crystal, space group, case, theory, cell spin magnetic moment [Bohr magnetons], largest local magnetic moment (spin contribution) [Bohr magnetons]
NiSeO4, #63, "Te replacing Se, 1-in-6 replacement", SCAN, 12, 1.708